- AgZnAlSe$_{3}$ (No. 8): PBEsol (remark: without LO-TO splitting) highest optical phonon frequency at Γ 378 cm^-1